DFT results

La3Ga8 [Immm, No. 71] by r2SCAN => mean Bader basin volume (La) 23.9 Å³, mean Bader basin volume (Ga) 21.4 Å³
Fe3Ir8 [C2/m, No. 12] by r2SCAN => mean Bader basin volume (Fe) 9.2 Å³, mean Bader basin volume (Ir) 15.4 Å³
Ca7In2Ga [C2/c, No. 15] by r2SCAN => mean Bader basin volume (Ca) 19.1 Å³, mean Bader basin volume (In) 67.9 Å³, mean Bader basin volume (Ga) 62.4 Å³
KNaCd2Br6 [R3, No. 146] by r2SCAN+rVV10 => mean Bader basin volume (K) 21.9 Å³, mean Bader basin volume (Na) 10.3 Å³, mean Bader basin volume (Cd) 17.1 Å³, mean Bader basin volume (Br) 38.5 Å³
GdVO2(SeO3)2 [P21/m, No. 11] by r2SCAN => mean Bader basin volume (Gd) 14.0 Å³, mean Bader basin volume (V) 6.7 Å³, mean Bader basin volume (Se) 14.4 Å³, mean Bader basin volume (O) 13.8 Å³
Ag5Au6Ge [Immm, No. 71] by r2SCAN => mean Bader basin volume (Ag) 15.8 Å³, mean Bader basin volume (Au) 19.1 Å³, mean Bader basin volume (Ge) 15.6 Å³
BaLaPd2Zn2 [P-3m1] by r2SCAN => mean Bader basin volume (Ba) 29.0 Å³, mean Bader basin volume (La) 22.0 Å³, mean Bader basin volume (Pd) 27.8 Å³, mean Bader basin volume (Zn) 20.5 Å³
NaAsF4 [P21/c, No. 14] by r2SCAN+rVV10 => mean Bader basin volume (Na) 8.2 Å³, mean Bader basin volume (As) 15.1 Å³, mean Bader basin volume (F) 15.8 Å³
ScPdAl3 [Pnma, No. 62] by r2SCAN => mean Bader basin volume (Sc) 13.0 Å³, mean Bader basin volume (Pd) 32.9 Å³, mean Bader basin volume (Al) 14.0 Å³
YPd6Zn6 [Immm, No. 71] by r2SCAN => mean Bader basin volume (Y) 14.5 Å³, mean Bader basin volume (Pd) 18.3 Å³, mean Bader basin volume (Zn) 12.1 Å³
Zr2Ni2InSb [I-42d, No. 122] by r2SCAN => mean Bader basin volume (Zr) 15.2 Å³, mean Bader basin volume (Ni) 17.2 Å³, mean Bader basin volume (In) 23.1 Å³, mean Bader basin volume (Sb) 26.2 Å³
C6H8AgN3O2 [P21, No. 4] by r2SCAN+rVV10 => mean Bader basin volume (Ag) 24.7 Å³, mean Bader basin volume (C) 7.8 Å³, mean Bader basin volume (O) 16.9 Å³, mean Bader basin volume (N) 13.1 Å³, mean Bader basin volume (H) 4.7 Å³
Ba2AgO2F2 [I4/mmm, No. 139] by r2SCAN => mean Bader basin volume (Ag) 20.1 Å³, mean Bader basin volume (Ba) 23.3 Å³, mean Bader basin volume (O) 13.6 Å³, mean Bader basin volume (F) 16.0 Å³
La6MgGe2Se14 [P3, No. 143] by r2SCAN+rVV10 => mean Bader basin volume (La) 21.6 Å³, mean Bader basin volume (Mg) 6.1 Å³, mean Bader basin volume (Ge) 14.5 Å³, mean Bader basin volume (Se) 31.8 Å³
KFeRhSe3 [P-1] by r2SCAN => mean Bader basin volume (K) 21.8 Å³, mean Bader basin volume (Fe) 12.5 Å³, mean Bader basin volume (Rh) 15.7 Å³, mean Bader basin volume (Se) 29.9 Å³
FeNbF6 [P-1, No. 2] by r2SCAN+U => mean Bader basin volume (Fe) 9.6 Å³, mean Bader basin volume (Nb) 10.4 Å³, mean Bader basin volume (F) 15.5 Å³